First-principles data

According to r2SCAN+rVV10 shifted to the HSE06 gap, RbK₅I₆ [C2/m] has a n(0) of 1.72, a high-frequency dielectric constant ε_∞ of 2.96, a real part of the complex refractive index at 589 nm of 1.76, a Δn(λ → ∞) of 0.000, a double refraction for 589 nm light of 0.000 and an Abbe value of 27.